Compound  Space group  Functional  Result
Ga3 Ir2 Ti3  P-62m  r2SCAN  Bader partial charge averaged over Ti sites 1.46 e; Bader partial charge averaged over Ir sites -1.75 e; Bader partial charge averaged over Ga sites -0.29 e
La3Pt2Au4  C2/m  r2SCAN  Bader partial charge averaged over La sites 1.67 e; Bader partial charge averaged over Pt sites -1.07 e; Bader partial charge averaged over Au sites -0.72 e